First-principles data

Q: What does r²SCAN give for Hf3Ge2SiN8 (Pm) (remark: doubtful)?
A: The mh* (harmonic average over directions) is 1.479 m_e.

Task: estimate the GGA-PBE result for GeNiSiV (No. 6).
Answer: enthalpy of formation -0.18 eV per atom

Task: estimate the GGA-PBEsol result for CoHfSi2V (No. 119).
Answer: cell volume per atom 14.1 Å3/atom

Task: estimate the PBEsol0 result for FeMg3O8Si2 (No. 26) ((001) plane strained biaxially by +2%).
Answer: highest spin moment of any atom 3.694 Bohr magnetons